- AgBa₂Br₅ (C2/c, no. 15): r²SCAN ⟨dNN⟩ (Ba site, 8-fold coordination) 3.344 Å